Calculations on orthorhombic BaAg3CuS3 in Cmcm, #63 (element: Cu) with DFT-PBEsol yield a PBEsol ω_min over optical phonons at Γ and cell-doubling phonons of -16 1/cm.
Calculations on orthorhombic CsHoZnTe3 in Cmcm, #63 with DFT-PBEsol yield a PBEsol ω_min over optical phonons at Γ and cell-doubling phonons of 10 1/cm.
Calculations on orthorhombic CsNdHgSe3 in Cmcm, #63 with DFT-PBEsol yield a PBEsol ω_min over optical phonons at Γ and cell-doubling phonons of 14 1/cm.